Computed values

SmCoB5O10 [P21/c] was studied in r2SCAN+U, where its effective density of valence states at 300 K equals 7.8e+20 per cm³, its distance to the next valence band of its spin equals 0.00 eV and its distance to the valence top of the other spin equals 0.21 eV. Within r2SCAN+U+rVV10, MoSe2Cl12 [Fdd2] is found to have an effective density of valence states at 300 K of 3.7e+20 per cm³, a distance to the next valence band of its spin of 0.00 eV and a distance to the valence top of the other spin of 0.72 eV. Within r2SCAN+U+rVV10, BaCu2MnCl8 [C2/m] is found to have an effective density of valence states at 300 K of 9.5e+19 per cm³, a distance to the next valence band of its spin of 0.10 eV and a distance to the valence top of the other spin of 0.41 eV. RbNiCoCl6 (rubidium nickel cobalt chloride) [P312] was studied in r2SCAN+U+rVV10, where its effective density of valence states at 300 K equals 5.2e+20 per cm³, its distance to the next valence band of its spin equals 0.00 eV and its distance to the valence top of the other spin equals 0.27 eV.